DFT results

We ran HSE06 on r²SCAN geometries on an O atom (neighbours Ga at 1.86 Å (which has 4 O), In at 2.13 Å (4 O), In at 2.14 Å (5 O); 2.62 Å from the defect) at an O vacancy (charge +1; the missing O was bonded to 2 In, 1 Ga and 1 Zn; nearest metals Ga at 1.9 Å, Zn at 2.0 Å, In at 2.2 Å, In at 2.3 Å and In at 3.7 Å) in amorphous InGaZnO₄ quenched at 270 K/ps (remark: not checked against measurements; a learned potential made the glass; it may ionize in a larger cell; this form is never the stable one in HSE06) and found that its ¹⁷O isotropic hyperfine coupling constant is -145 MHz, its principal value of A(¹⁷O) with the smallest magnitude is -138 MHz, its principal value of A(¹⁷O) with the second-largest magnitude is -140 MHz and its largest-magnitude ¹⁷O A-tensor principal component is -156 MHz.
When an In atom (bonded to 6 O at 2.13 to 2.29 Å) in In₂O₃ with an amorphous structure (defect-free quenched configuration #1) is calculated with LAK on r²SCAN geometries (remark: such values missed their lab check, which had only other elements; a learned potential made the glass), the indium-115 quadrupolar coupling C_Q is 154 MHz.
We ran r²SCAN+rVV10 on the noncentrosymmetric orthorhombic Pca2₁ polymorph of ZrO₂ ((111) film at 0% in-plane biaxial strain, single-domain switching, cross-plane oxygen motion through Pbcm) and found that its transition-state cell volume normalized per cation site is 33.28 Å³ and its computed bandgap (at the transition state) is 4.50 eV.
When the gas-phase reaction NbCl5(NMe3) → NbCl5 + NMe3 is calculated with ωB97M-V//PBE0-D3(BJ) (remark: not checked against measurements), the bond dissociation enthalpy (BDE) at 298 K is 93.4 kJ mol⁻¹, the Gibbs free energy of reaction at 298 K and 1 bar is 39 kJ mol⁻¹, the Gibbs free energy of reaction at 500 K and 1 bar is 1 kJ mol⁻¹ and the Gibbs free energy of reaction at 700 K and 1 bar is -35 kJ mol⁻¹.
When WO₂I₂* → WO₂I* + I* on the Si-terminated tetragonal WSi₂(112) surface is calculated with r²SCAN+rVV10//rev-vdW-DF2 (remark: the same calculation in rev-vdW-DF2 missed its lab check; the surface itself rearranges; the saddle is mainly another motion than the bond's breaking), the activation barrier relative to the adsorbed reactant is 0.00 eV.
When one Kr atom in amorphous Al2O3 (at one cell's bottleneck, in a ring of 5 Al and 5 O atoms, centred 1.56 Å from the nearest atom of the undisturbed glass, closest contact Kr to O 2.46 Å) is calculated with rev-vdW-DF2 on r²SCAN+rVV10 geometries (remark: not checked against measurements; a learned potential made the glass; bonds of the glass change; one of the path's saddles is unconfirmed, so the barrier may be too low; a lower path may be missing; the top is approximate, as no saddle converged), the ETS − E_gas for permeation (TS: highest point of the easiest path through the glass, gas: free-gas reference state) is 6.29 eV and the diffusion barrier (highest point on the lowest-barrier path through the glass, relative to the lowest-energy site) is 4.85 eV.
We ran CCSD(T)//ωB97X-D3(BJ) on the gas-phase dissociation Hdmap → CH3CH(CH2)OH + NMe2 (parent molecule: 1-dimethylamino-2-propanol) (remark: not checked against measurements) and found that its bond dissociation energy D_0 is 3.49 eV.
When the etch step (*Ge)2(*GeH)SiF + HF(g) → (*Ge)(*GeH)SiF2 + *GeH (HF breaking the Si-Ge back bond; Ge in place of three of the site's Si neighbours) on (2×1)-reconstructed Si(100) carrying one H on every dimer atom (surface area of 1.18 nm² per cell) is calculated with r²SCAN+rVV10, the interatomic Si-F distance in the activated complex (bond made by the reaction) is 1.93 Å, the interatomic Ge-H distance in the activated complex (bond made by the reaction) is 1.92 Å, the F-H separation at the saddle point (bond broken in the reaction) is 1.07 Å, the Si-Ge separation at the saddle point (bond broken in the reaction) is 2.80 Å and the lower-bound estimate of the imaginary harmonic frequency at the transition state is 466 cm⁻¹.
We ran r²SCAN+rVV10 on a shorted capacitor of wurtzite AlN (0001) between W(110) electrodes (8 cation planes thick, bcc W strained to fit the film, abrupt single-domain model, polarized from bottom to top, with one N moved from the film's outermost layer into the electrode at the top interface, one per 42 Å², neutral cell, planes counted from the interface that the polarization points away from) (remark: not checked against measurements) and found that its mean cation Bader charge q_Bader in cation plane 7 is 2.37 e and its mean cation Bader charge q_Bader in cation plane 8 is 1.98 e.
When the gas-phase ion-pair formation e⁻ + C2H3Cl → CH2CCl⁺ + H⁻ + e⁻ (parent molecule: chloroethylene) is calculated with r²SCAN-D4//ωB97X-D3(BJ) (remark: not checked against measurements), the thermodynamic threshold energy at 0 K is 11.89 eV.
When the reaction ethanedithiol → C2H5S2* + H* (by C-H scission; ethanedithiol = 1,2-ethanedithiol) on bare Ru(0001) (1.01 nm² cell) is calculated with optB88-vdW//r²SCAN+rVV10 (remark: not checked against measurements), the ΔE_rxn (separated reactants → adsorbed products, surface annealed) is -2.77 eV.
We ran HSE06 on r²SCAN geometries on an In atom (neighbours O at 2.08, 2.11, 2.14, 2.15 and 2.23 Å; nearest metal Zn at 3.06 Å; 4.76 Å from the defect) at an O vacancy (charge +1; the missing O was bonded to 2 In, 1 Ga and 1 Zn; nearest metals Ga at 1.9 Å, In at 2.1 Å, Zn at 2.5 Å, In at 2.7 Å and Ga at 3.0 Å) in amorphous phase of In-Ga-Zn-O with 1:1:2 cation stoichiometry (remark: a learned potential made the glass; this form is never the stable one in HSE06) and found that its Ns↑ − Ns↓ in the atom's PAW sphere is 0.005 electrons, its p-projected spin density integrated over the atomic PAW sphere is 0.004 electrons and its nd↑ − nd↓ in the atom's PAW sphere is 0.001 electrons.
When Te vacancy at an intrinsic stacking fault on the (111) plane of ZnTe [F-43m] (net charge 0 e) is calculated with PBEsol on r²SCAN geometries (remark: not checked against measurements; a lower structure may be missing), the segregation energy at the site closest to the fault plane (negative = bound) is -0.003 eV.
When Pt3Bi2Se2 [I213] (r2SCAN structure) is calculated with PBEsol + Boltzmann transport with a constant relaxation time (remark: the same calculation in r2SCAN missed its lab check on Hall coefficients for a constant mean free path), the ordinary low-field Hall coefficient RH at 295 K (negative for electrons) is 9.31 ×10⁻¹⁰ m³/C.
We ran harmonic transition-state theory on RPBE//rev-vdW-DF2 on the surface step C₂H₅* + O* → C₂H₄* + OH* on the (0001) face of cobalt and found that its log10 of the forward rate constant in s⁻¹ at 200 °C, per site at unit coverages is 3.3, its log10 of the forward rate constant in s⁻¹ at 300 °C, per site at unit coverages is 5.0, its log10 of the forward rate constant in s⁻¹ at 400 °C, per site at unit coverages is 6.2 and its common logarithm of the rate constant of the back reaction in s⁻¹ per site, at 300 °C and unit coverages is 5.0.
When the overall reaction MoO₂Br₂(g) + 3 HCOOH(g) → Mo(s) + 3 CO₂(g) + 2 HBr(g) + 2 H₂O(g) is calculated with RPBE//rev-vdW-DF2 (remark: this method missed its lab check, putting depositions too far uphill), the ΔE_elec of reaction is 0.53 eV, the reaction free energy at 200 °C with each gas at 1 bar is -1.43 eV, the reaction free energy at 300 °C with each gas at 1 bar is -1.79 eV and the reaction free energy at 400 °C with each gas at 1 bar is -2.15 eV.